First-principles data

r²SCAN + T-matrix and Boltzmann transport run on c-indium sesquioxide, manganese incorporated on the indium sublattice (MnIn), In(C2) site, +2 charge state, 2 unpaired electrons, without free-carrier scattering, defect density 1×10^20 cm^-3, at 300 K, relaxation-time approx. (remark: this method missed its lab check on dopants that give free carriers; the defect's scattering is probably a little low; leaves out scattering by the defect's spin or reorientation; sensitive to a small gap between the defect's levels) finished: phonon frequency (below which 50% of the heat is carried) = 1.4 THz, phonon mean free path (below which 50% of the heat is carried) = 130 nm
r²SCAN + T-matrix and Boltzmann transport run on 4H-SiC (P63mc), Nb on Si's site, 4H polytype, quasi-cubic (k) Si site, neutral, 1 unpaired electron, 1e20 defects/cm³, 300 K, relaxation-time approximation (remark: this method missed its lab check; leaves out scattering by the defect's spin or reorientation; rough, as its electronic state depends on the k-points; the force constants are rough) finished: phonon frequency (below which 50% of the heat is carried) = 2.6 THz, phonon mean free path (below which 50% of the heat is carried) = 1100 nm
HSE06 (partly with r²SCAN force constants) + T-matrix and Boltzmann transport run on IGZO (ZnInGaO4) (R3m, #160), beryllium incorporated on the gallium sublattice (BeGa), ordered host, 1×10²⁰ defects per cm³ in charge state +1, at 300 K, within the RTA, excluding free-carrier scattering (remark: the same calculation in r2SCAN missed its lab check on dopants that give free carriers; the defect's scattering is probably a little low; the real, disordered material conducts heat much less well) finished: phonon frequency (below which 50% of the heat is carried) = 1.3 THz, phonon mean free path (below which 50% of the heat is carried) = 250 nm
r²SCAN + T-matrix and Boltzmann transport run on α-gallia, aluminum at an interstitial site (Al_i), defect charge +3, conc. 1E20 cm-3, temp. 300 K, relaxation-time approx., w/o free-carrier scattering (remark: this method missed its lab check on dopants that give free carriers; the defect's scattering is probably a little low) finished: phonon frequency (below which 50% of the heat is carried) = 2.2 THz, phonon mean free path (below which 50% of the heat is carried) = 67 nm
r²SCAN + T-matrix and Boltzmann transport run on indium(III) nitride (InN), boron incorporated on the indium sublattice (BIn), 300 K, 1E20 defects/cm3, defect charge +1 e, 1 unpaired e⁻, B relaxed away from the ideal site, RTA solution without free-carrier scattering (remark: this method missed its lab check on dopants that give free carriers; the defect's scattering is probably a little low; leaves out scattering by the defect's spin or reorientation) finished: phonon frequency (below which 50% of the heat is carried) = 1.4 THz, phonon mean free path (below which 50% of the heat is carried) = 390 nm
PBEsol (partly with r²SCAN force constants) + T-matrix and Boltzmann transport run on zinc-blende GeSi (F-43m), Co on Ge's site, ordered model, neutral, 1 unpaired electron, 1e20 defects/cm³, 300 K, relaxation-time approximation (remark: the same calculation in r2SCAN missed its lab check; leaves out scattering by the defect's spin or reorientation; rough, as its electronic state depends on the k-points; the real, disordered material conducts heat much less well) finished: phonon frequency (below which 50% of the heat is carried) = 2.2 THz, phonon mean free path (below which 50% of the heat is carried) = 120 nm
r²SCAN + T-matrix and Boltzmann transport run on elemental silicon (Si), substitutional bromine (BrSi), charge state +2, 1 unpaired electron, free-carrier scattering neglected, defect concentration 1 × 10²⁰ cm⁻³, T = 300 K, RTA (remark: this method missed its lab check on dopants that give free carriers; leaves out scattering by the defect's spin or reorientation; rough, as an atom is too loosely held to be harmonic) finished: phonon frequency (below which 50% of the heat is carried) = 1.9 THz, phonon mean free path (below which 50% of the heat is carried) = 110 nm
r²SCAN + T-matrix and Boltzmann transport run on zinc-blende InAs (F-43m), Au on In's site, neutral, 2 unpaired electrons, 1e20 defects/cm³, 300 K, relaxation-time approximation (remark: this method missed its lab check; leaves out scattering by the defect's spin or reorientation; the host's gap nearly or wholly closes in this functional; sensitive to a small gap between the defect's levels) finished: phonon frequency (below which 50% of the heat is carried) = 0.98 THz, phonon mean free path (below which 50% of the heat is carried) = 110 nm